Pt5NiCu4 in P4/mmm; MACE-MPA-0 (machine-learned potential); mean atomic volume: 14 Å^3/atom
PtAg5 in P-62m; DFT (r2SCAN); mean atomic volume: 17 Å^3/atom